First-principles data

Compound, Case, Functional, Remark, Result
gas-phase oxidative addition Ru(PhEt) + HCl → RuH(PhEt)Cl, PhEt: ethylbenzene, PBE0-D3(BJ)//ωB97X-D3(BJ) (ωB97X-V for some structures), the same calculation in ωB97M-V missed its lab check on transition metals' reaction enthalpies, Δ_rH(298 K) -233.6 kJ mol⁻¹
gas-phase oxidative addition Ir(acac)(cod) + H2O → IrH(acac)(cod)(OH), "acac: acetylacetonate, cod: 1,5-cyclooctadiene", ωB97M-V//ωB97X-D3(BJ), this method missed its lab check on transition metals' reaction enthalpies, Δ_rH(298 K) 37.7 kJ mol⁻¹; Gibbs free energy of reaction at 100 °C and 1 bar 94.7 kJ mol⁻¹; Gibbs free energy of reaction at 200 °C and 1 bar 110.0 kJ mol⁻¹; Gibbs free energy of reaction at 300 °C and 1 bar 125.2 kJ mol⁻¹; Gibbs free energy of reaction at 400 °C and 1 bar 140.1 kJ mol⁻¹
the gas-phase reaction Al(CH3)2Cl → Al(CH3)2 + Cl, -, ωB97M-V//PBE0-D3(BJ), not checked against measurements, Δ_rH(298 K) 522.1 kJ mol⁻¹
the gas-phase protolysis TiBr4 + HCl → TiBr3Cl + HBr, -, r2SCAN-D4//ωB97X-D3(BJ), the same calculation in ωB97M-V missed its lab check on transition metals' reaction enthalpies, Δ_rH(298 K) -0.2 kJ mol⁻¹